Simulation summary

Within HSE06+BSE, AsCsK$_{2}$O$_{4}$ [I$\bar{4}$2m, No. 121] is found to have a binding energy of the lowest Q = 0 exciton of 1.198 eV and a 589 nm refractive index with excitonic contributions included of 1.726.
Within DFT-PBEsol, intermetallic Co$_{3}$AgCu$_{4}$ [Cm, No. 8] is found to have a net spin moment of 0.60 Bohr magnetons per atom.
Within DFT-HSE06, intermetallic TaCo$_{4}$Al$_{5}$ [P4/mmm, No. 123] (+0.5% isotropic strain within the (001) plane) is found to have a mean density of states in a window of roughly ±0.2 eV centred on E$_{F}$ of 0.271 states/eV per atom, an E$_{strain}$ of 0.684 meV per atom and an average in-plane stress (σ$_{xx}$ + σ$_{yy}$)/2 (tensile > 0) of 1.788 GPa.
Hg$_{2}$CdO$_{3}$ (mercury cadmium oxide) [Cmc2$_{1}$, No. 36] was studied in DFT-PBEsol, where its volume per atom equals 17.1 Å³ per atom.
Within PBEsol+DMFT, Na$_{2}$LiCoH$_{6}$ (sodium lithium cobalt hydride) [P$\bar{3}$m1, No. 164] is found to have a computed VBM–CBM gap of 2.15 eV.
Cs$_{2}$PdF$_{6}$ (cesium palladium fluoride) [Fm$\bar{3}$m, No. 225] was studied in DD-PBE0, where its computed VBM–CBM gap equals 7.78 eV.
Within DFT-PBEsol, Hg$_{3}$Se$_{2}$Sn$_{3}$Te$_{4}$ [C2/m, No. 12] (C2/m-ordered, unlike-pair fraction 50%) is found to have a formation enthalpy of -0.21 eV per atom.
Br$_{2}$Cl$_{4}$K$_{2}$Mn [I4/mmm, No. 139] (+1.2% uniaxial strain parallel to [001]) was studied in DFT-r2SCAN, where its effective mass of electrons equals 0.67 mₑ.